At the HSE06 (partly with r²SCAN force constants) + T-matrix and Boltzmann transport level, Zn-site Co in GaInZnO4 (R3m) (ordered model, charge +1, 4 unpaired electrons, no free-carrier scattering, 1e20 defects/cm³) (remark: the same calculation in r2SCAN missed its lab check on dopants that give free carriers; leaves out scattering by the defect's spin or reorientation; the change in the bonds probably reaches beyond the atoms calculated; the real, disordered material conducts heat much less well) shows an average phonon-defect scattering rate at 0.5 THz due to the mass difference only of 4.9e-05 ns⁻¹, an average phonon-defect scattering rate at 1 THz due to the mass difference only of 0.00084 ns⁻¹, an average phonon-defect scattering rate at 1.5 THz due to the mass difference only of 0.0050 ns⁻¹, an average phonon-defect scattering rate at 2 THz due to the mass difference only of 0.019 ns⁻¹, an average phonon-defect scattering rate at 3 THz due to the mass difference only of 0.22 ns⁻¹ and an average phonon-defect scattering rate at 4 THz due to the mass difference only of 1.2 ns⁻¹.